First-principles data

Within r2SCAN+D3(BJ), a neutral copper-on-sulfur antisite in BaLaCuS2Se [#63] (36-atom simulation cell) is found to have a computed max. energy gap near E_F of 1.588 eV and a computed energy separation between the highest filled and lowest empty states of 0.000 eV.
Within HSE06 hybrid DFT, a (001) slab of Ta5NbW6 [#71] (20.4 Å thick film) is found to have a workfunction of 4.96 eV.